GeSi2 (P-3m1), +1.2% uniaxial strain along [1-100] / PET-MAD-S 1.6 (machine-learned potential) (remark: without LO-TO splitting) / highest optical phonon frequency at Γ 489 cm^-1